Within r2SCAN + Landauer transport, the asymmetric 48.2° grain boundary (5 -7 1)/(-1 -1 1) (Σ15) in bcc Mo (remark: this method missed its lab check) is found to have a specific resistance of 0.969 fΩ m², a mean electron reflection probability (incident from the (5 -7 1) grain) of 53.2 %, a mean electron reflection probability (incident from the (-1 -1 1) grain) of 54.1 % and a Landauer conductance per area of 0.5539 ×10¹⁵ S/m².
the reaction Ta(CH3)2(NH3)Cl2* → Ta(CH3)(NH3)Cl2* + CH3* on N-terminated ε-TaN(10-11) was studied in rev-vdW-DF2 (remark: this method puts whole depositions too far uphill), where its reaction energy (each species adsorbed separately) equals -0.72 eV.
Mg and Zr co-doped wurtzite AlN (16.7% and 16.7% of cation sites, respectively) (stress-free, Al₃₂Mg₈Zr₈N₄₈ SQS supercell, one configuration) was studied in r2SCAN+rVV10, where its static permittivity perpendicular to c (at fixed strain) equals 9.45 and its static permittivity along c (at fixed strain) equals 12.79.
Within DFT-r2SCAN, oxygen vacancy (V_O) close to the interface between amorphous Al₂O₃ and amorphous SiO₂ (at a depth of 0.5 Å in amorphous SiO₂ from interface 1, with 1 Al and 1 Si nearest neighbors, EF = E_VBM of a-Al₂O₃, relative to molecular O₂) (remark: one site in one model; not checked against measurements) is found to have a formation energy (charge +2) of 3.07 eV, a formation energy (charge +1) of 4.70 eV and a formation energy (charge 0) of 5.40 eV.